Calculated properties

crystal & symmetry & functional & effective mass of electrons [m_e] \\
\hline
HfGeSi$_{2}$O$_{8}$ & #71 & LDA & 0.39 \\
Pb$_{3}$CdSe$_{2}$Te$_{2}$ & #160 & LDA & 0.19 \\
Cd2HgSTe2 & Cm & GLLB-SC & 0.06 \\
In$_{3}$GaAlAs$_{5}$ & #160 & r²SCAN & 0.03 \\